Simulation summary

We ran r²SCAN on the 119Sn Mössbauer spectrum of SnFe₂ [Pnma] and found that its isomer shift at Sn nuclei (CaSnO₃ or SnO₂ standard) is 1.63 mm/s, its Mössbauer quadrupole splitting of tin is -0.76 mm/s, its principal EFG component V_zz at the Sn site is 8.97 ×10²¹ V/m² and its EFG asymmetry parameter η at the Sn site is 0.37.
When the 119Sn Mössbauer spectrum of Pd6SnBi [P4/mmm] is calculated with r²SCAN, the isomer shift at Sn nuclei (CaSnO₃ or SnO₂ standard) is 1.69 mm/s, the Mössbauer quadrupole splitting of tin is 0.16 mm/s, the principal EFG component V_zz at the Sn site is -1.92 ×10²¹ V/m² and the EFG asymmetry parameter η at the Sn site is 0.00.
We ran r²SCAN on the 119Sn Mössbauer spectrum of SnAlTa₆ [Pm3̄] and found that its isomer shift at Sn nuclei (CaSnO₃ or SnO₂ standard) is 1.30 mm/s and its Mössbauer quadrupole splitting of tin is 0.00 mm/s.
When the 119Sn Mössbauer spectrum of BiSn [Imm2] is calculated with r2SCAN+rVV10, the isomer shift at Sn nuclei (CaSnO₃ or SnO₂ standard) is 2.76 mm/s, the Mössbauer quadrupole splitting of tin is -0.04 mm/s, the principal EFG component V_zz at the Sn site is 0.48 ×10²¹ V/m² and the EFG asymmetry parameter η at the Sn site is 0.59.